Calculated properties

| Compound | Space group | Theory | Photon energy at which transitions between bands give an ε2 of 1 for the best-conducting or the mean polarisation [eV] | Energy of the lowest plasmon for the best-conducting or the mean polarisation [eV] |
|---|---|---|---|---|
| CaYC4 | I41/amd | r²SCAN, for the best-conducting or the mean polarisation | 0.57 | 2.25 |